When Er₆Ni₇Al₁₆ [#225] is calculated with PBE (remark: 4f levels left out), the computed E_CBM − E_VBM over the mesh k-points only (may exceed the true E_g, taken as 0 if below 0.1 eV) is 0.00 eV.